First-principles data

Within r2SCAN ΔSCF, the Ti–N complex (Ti_Hf–N_i) in m-HfO2 (charge -1, on the O site with 3 Hf at 2.04 to 2.14 Å, atom: Ti with 7 O at 1.94 to 2.50 Å and 1 N at 1.98 Å, part of the defect) (remark: such values missed their lab check, which had only other elements) is found to have a Ti 2p XPS chemical shift vs. Ti on the Hf site (q = 0) of -1.04 eV, an initial-state component of the Ti 2p XPS chemical shift, referenced to titanium substituting for hafnium in the 0 charge state of -0.94 eV and a core-hole screening contribution to the Ti 2p binding-energy shift with respect to substitutional Ti_Hf with charge 0 of -0.10 eV.
Within PBEsol ΔSCF on r2SCAN geometries, the F–Ti complex (F_O–Ti_Zr) in monoclinic ZrO2 (P21/c, monoclinic) (charge +1, on the O site with 3 Zr at 2.05 to 2.16 Å, atom: Ti with 6 O at 1.88 to 2.29 Å and 1 F at 2.14 Å, part of the defect) (remark: such values missed their lab check, which had only other elements) is found to have a Ti 2p XPS chemical shift vs. Ti on the Zr site (q = 0) of 0.33 eV.
Within HSE06 ΔSCF on r2SCAN geometries, the C–Ti complex (C_N–Ti_Al) in wurtzite AlN (P63mc, hexagonal) (charge 0, atom: Ti with 1 C at 1.90 Å and 3 N at 1.96 Å, part of the defect) (remark: such values missed their lab check, which had only other elements) is found to have a Ti 2p XPS chemical shift vs. Ti on the Al site (q = +1) of -1.64 eV.
A Ti atom (bonded to 1 O at 2.15 Å, 1 C at 2.15 Å, 1 B at 2.23 Å and 2 Al at 2.78 to 2.88 Å; bonded to the added B; in the electrode's outer plane) at interstitial B (0.6 Å outside the electrode's outer plane) in a stack of Ti3AlC–monoclinic HfO2–Ti3AlC junction with all three layers (001)-oriented was studied in PBEsol ΔSCF on r2SCAN geometries (remark: atoms' shifts narrowly missed their lab check; one small model of the interface; the stack's own moments are left out), where its defect-induced shift in the Ti 2p binding energy of the same atom equals -0.04 eV, its Ti 2p initial-state shift referenced to the same atom without the defect equals -0.21 eV and its final-state contribution to the Ti 2p core-level shift relative to the same atom without the defect equals 0.17 eV.
Within PBEsol ΔSCF on r2SCAN geometries, a Ti atom (bonded to 3 N at 2.08 to 2.09 Å and 2 O at 2.17 to 2.28 Å; 3.3 Å from the defect's centre; in the electrode's outer plane that the polarization points towards) at H on O's site (1.9 Å into the orthorhombic Hf0.5Zr0.5O2 from the electrode's outer plane that the polarization points towards) in a stack of orthorhombic-phase Hf0.5Zr0.5O2 with TiN(111) top and bottom electrodes and 5.6 O atoms added per nm² (remark: atoms' shifts narrowly missed their lab check; one small model of the interface; the oxide has a head-to-head domain wall) is found to have a defect-induced shift in the Ti 2p binding energy of the same atom of -0.20 eV, a Ti 2p initial-state shift referenced to the same atom without the defect of -0.29 eV and a final-state contribution to the Ti 2p core-level shift relative to the same atom without the defect of 0.09 eV.
Within HSE06 ΔSCF on r2SCAN geometries, the Ti–H complex (Ti_Hf–H_i) in HfZrO4 (Pc, monoclinic) (polar orthorhombic phase, Hf and Zr in alternate (001) planes, charge +1, atom: Ti with 7 O at 1.97 to 2.23 Å and 1 H at 2.34 Å, part of the defect) (remark: such values missed their lab check, which had only other elements) is found to have a Ti 2p XPS chemical shift vs. Ti on the Hf site (q = 0) of 0.37 eV.
A Ti atom (bonded to 1 H at 1.76 Å and 5 N at 2.03 to 2.15 Å; bonded to the added H; in the electrode's outer plane) at interstitial H (1.6 Å into the amorphous HfO2 from the electrode's outer plane) in a stack of amorphous HfO2 between TiN(001) electrodes was studied in PBEsol ΔSCF on r2SCAN geometries (remark: atoms' shifts narrowly missed their lab check; one small model of the interface; the stack has a lower, rebuilt form; includes a wider rearrangement of the stack; atoms move off their sites), where its defect-induced shift in the Ti 2p binding energy of the same atom equals -0.29 eV, its Ti 2p initial-state shift referenced to the same atom without the defect equals -0.42 eV and its final-state contribution to the Ti 2p core-level shift relative to the same atom without the defect equals 0.13 eV.
Within HSE06 ΔSCF on r2SCAN geometries, F on O's site next to a vacancy of Ti in rutile TiO2 (P42/mnm) (charge -3, atom: Ti with 5 O at 1.78 to 2.10 Å and 1 F at 1.95 Å, 1.9 Å from the defect) (remark: such values missed their lab check, which had only other elements) is found to have a Ti 2p BE shift vs. pristine crystal of -0.16 eV.
A Ti atom (bonded to 5 N at 1.93 to 2.16 Å and 1 F at 2.45 Å; bonded to the added F; 2.2 Å into the electrode from the electrode's outer plane) at interstitial F (2.4 Å into the electrode from the electrode's outer plane) in a stack of TiN(001)/m-ZrO2(010)/TiN(001) stack with 5.5 extra O atoms per nm² was studied in LAK ΔSCF on r2SCAN geometries (remark: atoms' shifts narrowly missed their lab check; one small model of the interface; includes a wider rearrangement of the stack; atoms move off their sites), where its defect-induced shift in the Ti 2p binding energy of the same atom equals -0.24 eV.
Within PBEsol ΔSCF on r2SCAN geometries, Ti on Ga's site next to interstitial O in β-Ga2O3 (C2/m) (charge +1, on the Ga site with 6 O at 1.94 to 2.07 Å and the O site with 3 Ga at 1.84 to 1.94 Å, atom: Ti with 7 O at 1.90 to 2.14 Å, part of the defect) (remark: such values missed their lab check, which had only other elements; less sure, as charge may have moved towards the hole) is found to have a Ti 2p XPS chemical shift vs. Ti on the Ga site (q = +1) of -0.10 eV.